Calculated properties

β-Si3N4(0001) terminated with 6.0 OH and 6.0 NH groups per nm², reaction O-H* + WF6 → O-WF5* + HF (first ligand exchange), periodic cell with a 1.50 nm² cross section by r²SCAN+rVV10 => length of the new W-O bond in the product 1.84 Å
(101)-oriented alpha-cristobalite SiO2 with a silanol number of 4.9 OH/nm2 (all single silanols), reaction O-WCl5* + H2O → O-WCl4(OH)* + HCl (co-reactant's ligand exchange; following O-H* + WCl6 → O-WCl5* + HCl; the grafted W is bonded to one O of the surface), periodic cell with a 1.63 nm² cross section by r²SCAN+rVV10 => length of the new W-O bond in the product 1.85 Å